DFT results

At the Eliashberg theory (on r²SCAN's linear response, with PBEsol's spin-orbit correction) level, Nb6Ta2O (space group I4/mmm) (spin-orbit: if heavy) shows a superconducting temperature by isotropic Eliashberg theory of 2.0 K, a superconducting temperature by anisotropic Eliashberg theory in r2SCAN, with any correction for spin-orbit coupling of 2.2 K, an electron-phonon coupling λ of 0.55, a logarithmic mean energy of the phonons that couple in r2SCAN, with any correction for spin-orbit coupling of 16.7 meV, a Sommerfeld coefficient γ in r2SCAN, with any correction for spin-orbit coupling of 27.03 mJ/(mol K²) and a London penetration depth without defects in r2SCAN, with any correction for spin-orbit coupling of 50 nm. According to r²SCAN, for the best-conducting or the mean polarisation, rutile-type osmium(IV) oxide has an energy of the lowest plasmon for the best-conducting or the mean polarisation of 2.60 eV. At the DFT (r2SCAN) level, Zn4GaAl7 (space group P3m1) shows a resistivity at 300 K of a square wire 8 nm wide in r2SCAN of 10.3 μΩ cm. At the r²SCAN+rVV10 level, the (11-20) face of Nb2Ti (space group P-3m1) shows a surface energy of 2.37 J/m². According to r²SCAN+rVV10, the (310) face of AlGaS3 (space group Cm) has a surface energy of 0.67 J/m². At the DFT (r2SCAN) level, Al4Si (space group R-3m) shows an energy of formation of 0.13 eV per atom. According to r²SCAN+U, with HSE06's ε∞, CrAl3Be18O24 (space group P-31m) has a static permittivity of 7.6. At the DFT (r2SCAN) level, CoMnGe (space group Pnma) shows a shear modulus of 65 GPa and a Young's modulus of 170 GPa. According to DFT (r2SCAN), Pd2InSn (space group Fm-3m) has an energy of formation of -0.44 eV per atom. According to hybrid DFT (HSE06), Ag5YBa2S6 (space group C2/m) has a calculated band gap of 2.25 eV. At the r²SCAN, of the electrons alone, at long wavelengths level, WBaO3F2 (space group P2_1) shows a refractive index of 1.752 and a birefringence of 0.255. At the DFT (PBEsol) level, Al3LiSi6 (space group Pmma) shows a net moment of 0.00 μB per atom.